DFT results

According to HSE06 hybrid DFT, CsCeSeS in P-6m2 has a calculated direct gap E_g^dir of 2.96 eV.